Calculated properties

- tetragonal Zr2ScMg [P4mm, No. 99], (110)-oriented surface, 4.5 Å slab: r²SCAN work function 3.54 eV
- trigonal NbAlCN [P3m1, No. 156]: r²SCAN+SOC density of states within about 0.2 eV of the Fermi level 0.628 states/eV per atom, mean Fermi velocity 2.231 10⁵ m/s
- Na3ScBr6 [P-31c]: HSE12 calculated band gap 5.35 eV
- Sn2Pb19S15Se6 [Cm], far pair: GGA-PBEsol interaction energy of the pair (negative for attraction) -0.002 eV
- orthorhombic ZnNi4Y2As3 [C222, No. 21], cobalt substitutional on nickel (site 2 of 3), sublattice concentration 1/12: r²SCAN substitution energy 0.33 eV
- orthorhombic Zr2HfSc [Pnma, No. 62]: HISS density of states within about 0.4 eV of the Fermi level 0.586 states/eV per atom
- Pd2Te2SeS, bromine substitutional on selenium in a sheet, sublattice concentration 1/4: DFT-LDA (remark: doubtful) work function 6.18 eV
- tetragonal Cu7Ir [P4/mmm, No. 123], neutral missing iridium atom, supercell of 32 atoms: r²SCAN mean outward shift of the defect site's first shell of neighbours -0.042 Å, largest shift of a host atom 0.044 Å